1. transition state for SiCl3(CH2CH2CH3) + SiH(NH2)3 → SiHCl2(CH2CH2CH3) + SiCl(NH2)3 in the gas phase, singlet path; second reactant: a molecular model of a hydride on nitride; surface modeled: silicon nitride: ωB97X-D3(BJ) breaking Si–Cl bond length 2.42 angstrom, MBO(Si–Cl) for the breaking bond 0.56, breaking Si–H bond length 1.66 angstrom, MBO(Si–H) for the breaking bond 0.38, incipient Si–H bond distance 1.55 angstrom, Mayer bond order (MBO) of the Si–H bond being formed 0.56
2. the transition state of the gas-phase ligand exchange MoCl5 + SiH2Cl2 → MoHCl4 + SiHCl3, doublet path: ωB97X-V incipient Si–Cl bond distance 2.40 angstrom, Mayer bond order (MBO) of the Si–Cl bond being formed 0.57
3. the gas-phase protolysis SiH2I2 + HCl → SiH2ClI + HI: ωB97X-D3(BJ) r_Si–Cl (new bond in product 1) 2.04 angstrom, MBO of the newly formed Si–Cl bond in product 1 1.18, partial atomic charge (Hirshfeld) on Si in product 1 0.30 e, H-I distance (new bond, second product) 1.61 angstrom, Mayer bond index for the H-I bond formed in the second product 0.99
4. encounter complex for gas-phase conversion of NiCl2 and Si2H6 into NiHCl and SiH3SiH2Cl by ligand exchange, spin triplet: ωB97X-D3(BJ) separation of the silicon and chlorine atoms between which the reaction forms a bond 3.24 angstrom, Mayer bond index of the Si-Cl bond that the reaction creates 0.06
5. the gas-phase protolysis SiCl4 + N2H4 → SiCl3NHNH2 + HCl: ωB97X-D3(BJ) R_Si–Cl (reacting bond in reactant 1) 2.02 angstrom, Si–Cl Mayer bond order in the first reactant (reacting bond) 1.25, first reactant's Hirshfeld charge on silicon 0.34 e, second reactant's reacting H–N bond length 1.02 angstrom, H-N Mayer BO (reacting bond, reactant 2) 0.99
6. second transition state in the aqueous cleavage of the Si-Cl bond of Si(OSiH3)(OH)2-Cl (a cluster model of SiO2 with leftover Cl) by F⁻, 3 further explicit waters, etchant at 1 mol/L, associative path; at this point: Si-Cl breaks: B3LYP-D4/C-PCM Si–Cl(leaving group) distance 2.604 angstrom, imaginary frequency magnitude 89 cm^-1
7. first transition state in the aqueous cleavage of the Si-Cl bond of SiCl2(OH)-Cl by water (helped by HF), 3 further explicit waters, etchant at 1 mol/L, associative path; at this point: Si-O forms and H transfer: B3LYP-D4/C-PCM Si–Cl(leaving group) distance 2.078 angstrom, imaginary frequency magnitude 141 cm^-1, Si···O distance for the bond being formed 2.261 angstrom, entering group–reaction centre–leaving group angle 81 degrees
8. the transition state of the gas-phase protolysis SiCl4 + H2O2 → SiCl3OOH + HCl, singlet path: ωB97X-D3(BJ) breaking Si–Cl bond length 2.54 angstrom, MBO(Si–Cl) for the breaking bond 0.56, breaking H–O bond length 1.14 angstrom, MBO(H–O) for the breaking bond 0.52, incipient Si–O bond distance 1.79 angstrom, Mayer bond order (MBO) of the Si–O bond being formed 0.89